First-principles data

HgZnTe2 (100) surface (Pmn2_1, #31), film thickness 4.4 Å by r²SCAN => γ_surf 0.2 J m⁻²